WMoGe2Si2 (Amm2, No. 38) (+2% biaxial strain in the (001) plane) was studied in PET-OMAD-S (machine-learned potential), where its mean atomic volume equals 14.5 A^3/atom.

Within PBE, A15 Mo3Ge is found to have an electronic DOS in a window of about ±0.2 eV centered on the Fermi energy of 0.542 states/eV per atom.